First-principles data

- GeSe2 (amorphous), reaction Ge-Se + HBr → Ge-Br + H-Se of one molecule with one Ge-Se bond, at one 2.51 Å bond picked as typical, with the attacked Ge bonded to 3 Se and 1 Ge, and the leaving Se to 3 Ge at angles of 105° and 111° to the bond, at the transition state: r2SCAN+rVV10 (remark: a learned potential made the glass; the highest of 2 saddles; a higher saddle may lie on the way) imaginary frequency (rest of the glass fixed) 646 cm⁻¹, Ge···Se separation of the attacked centre and the leaving atom 3.89 Å, distance between the attacked Ge and the Br of the molecule 2.38 Å, distance between the attacking molecule's bromine and the transferring hydrogen 2.93 Å, Se···H distance (leaving atom to transferred atom) 1.68 Å
- phosphosilicate glass with one P to eight Si (modelled as Si32P4O74), reaction P-O + HBr → P-Br + H-O of one molecule with one P-O bond, at one 1.58 Å bond picked for a low transition state and for a low product, with the attacked P bonded to 4 O, and the leaving O to 1 P and 1 Si at an angle of 143° to the bond, at the transition state: r2SCAN+rVV10 (remark: the glass is a bond-switching model; other bonds change too; the highest of 2 saddles; a higher saddle may lie on the way) imaginary frequency (rest of the glass fixed) 113 cm⁻¹, P···O separation of the attacked centre and the leaving atom 2.20 Å, distance between the attacked P and the Br of the molecule 2.20 Å, distance between the attacking molecule's bromine and the transferring hydrogen 3.79 Å, O···H distance (leaving atom to transferred atom) 1.57 Å